DFT results

Calculations on the F_O-Sc_Hf complex in HfO2 [Pca21, no. 29] (charge +1, spin 1/2, on the O site with 3 Hf at a mean 2.10 Å, about C1 symmetry, nucleus: O with 4 Hf at 2.14 to 2.24 Å, 2.69 Å from the atom with the most spin) with HSE06 (remark: a lower, rearranged state exists; the electron may be partly the host's own) yield a principal ¹⁷O hyperfine value (smallest in size) of 1.10 MHz, a principal ¹⁷O hyperfine value (middle in size) of 1.12 MHz, a principal ¹⁷O hyperfine value (largest in size) of -12.7 MHz and a core-polarization part of the isotropic ¹⁷O hyperfine coupling of 3.57 MHz.